Calculated properties

| Crystal | Space group | Case | Method | Remark | Result |
|---|---|---|---|---|---|
| ordered CdS0.5Se0.5 | R3m | biaxial ε∥ = +3%, (0001) plane | PET-OMat-S (machine-learned potential) | - | V/N 29 Å^3/atom |
| Al5P2As3 | I-4m2 | +1% biaxial strain in the (110) plane | GFN1-xTB (tight binding) | - | E_strained − E_unstrained 1.141 meV atom⁻¹; half-trace of the in-plane stress tensor (compression negative) 0.832 GPa |
| Al2SiZr | I4/mmm | - | HISS+SOC | - | lowest optical-branch frequency at the BZ center (negative for an imaginary mode) 129.8 cm^-1 |
| AsTa3 | Pm-3n | fixed V3As cell | DFT-HSE06 | - | lowest optical-branch frequency at the BZ center (negative for an imaginary mode) 161.5 cm^-1 |
| BaF4Ge | P4/mmm | - | DFT-HSE06 | doubtful: it includes the strain energy of another functional's geometry | ΔHf -2.9 eV atom⁻¹ |
| chalcopyrite LGSe | - | - | HISS+SOC | - | mh* (harmonic average over directions) 0.446 m_0; GH 21.01 GPa; Hill Young's modulus EH 54.06 GPa; single-crystal elastic constant C11 60.92 GPa; single-crystal elastic constant C12 26.30 GPa; single-crystal elastic constant C13 36.67 GPa |
| NbS2Te2W | Cm | - | vdW-DF-cx | - | near-Fermi-level density of states (DOS, window half-width ≈ 0.4 eV) 0.464 states/eV per atom |
| ordered CuGaTe0.5S1.5 | C2 | - | r²SCAN+rVV10+SOC | - | mixing energy relative to CuGaS2 and CuGaTe2 in the I-42d structure 40.49 meV atom⁻¹ |
| Se6TeZr2 | C2/m | - | r²SCAN+rVV10 | - | ΔHf -1.0 eV atom⁻¹ |
| V3Mo2 | R-3m | at 3 GPa | DFT-r2SCAN | - | lattice constant a 4.222 Å; unit-cell edge length c 13.54 Å; calculated density 8.216 g/cm^3; mean distance to the closest neighbouring atom 2.585 Å; shortest V–neighbor distance in the first coordination shell 2.579 Å; longest V bond length in the first coordination shell 3.038 Å |
| WC-type ruthenium monoboride | - | biaxial ε∥ = +1.2%, (11-20) plane | DFT-PBEsol | - | V/N 10 Å^3/atom |
| Rb4AuBr3 | Cmmm | - | GAM | - | elastic Debye temperature θD 123.4 K |
| GaGd3O | Pm-3m | -3.6% axial strain in the [001] direction | HSE12s | not the ground state | near-Fermi-level density of states (DOS, window half-width ≈ 0.2 eV) 0.427 states/eV per atom; spin polarisation of the electronic states near the Fermi level 39.93 %; maximum spin magnetic moment on a single atom 7.201 Bohr magnetons; E_strained − E_unstrained 9.241 meV atom⁻¹; uniaxial normal stress (compression negative) -3.637 GPa |
| InSn2Y | P4/mmm | - | DFT-HSE06 | without LO-TO splitting | ω_max(Γ) 162 cm^-1 |
| CdHg2S3 | Imm2 | on the lattice of MgHg2S3 | DFT-HSE06 | - | calculated energy band gap 1.0 eV |
| CaCu2Ni | R3m | - | DFT-r2SCAN | - | lattice constant a 4.093 Å; unit-cell edge length c 14.41 Å; calculated density 5.382 g/cm^3; mean distance to the closest neighbouring atom 2.467 Å |
| Mg2AuN | R-3m | - | DFT-PBEsol | without LO-TO splitting | ω_max(Γ) 503 cm^-1 |
| C3Ti4 | C2/m | - | DFT-PBEsol | - | resistivity ρ at 300 K 25 micro-ohm cm |
| diiron silicide (Fe2Si) | P-3m1 | - | DFT (LDA) | - | near-Fermi-level density of states (DOS, window half-width ≈ 0.2 eV) 0.692 states/eV per atom; spin polarisation of the electronic states near the Fermi level 31.76 %; maximum spin magnetic moment on a single atom 2.358 Bohr magnetons |
| ordered Ga0.5Al0.5As0.75Sb0.25 | C2 | biaxial ε∥ = -2%, (001) plane | DFT-PBEsol | without LO-TO splitting | ω_max(Γ) 362 cm^-1 |
| Mg5Zn | P-62m | - | DFT-PBEsol | - | calculated energy band gap 0.0 eV |
| ScHfMo4 | F-43m | at 5 GPa | DFT-r2SCAN | - | lattice constant a 7.491 Å; calculated density 9.595 g/cm^3; mean distance to the closest neighbouring atom 2.798 Å; shortest Sc–neighbor distance in the first coordination shell 3.105 Å; longest Sc bond length in the first coordination shell 3.244 Å; relative volume change -2.517 % |
| Al2Ru | Fddd | +1% biaxial strain in (100), no Poisson relaxation | DFT-r2SCAN | - | E_strained − E_unstrained 3.840 meV atom⁻¹; half-trace of the in-plane stress tensor (compression negative) 4.369 GPa |
| OTi4 | Pm-3m | - | DFT-r2SCAN | - | ΔHf -1.2 eV atom⁻¹ |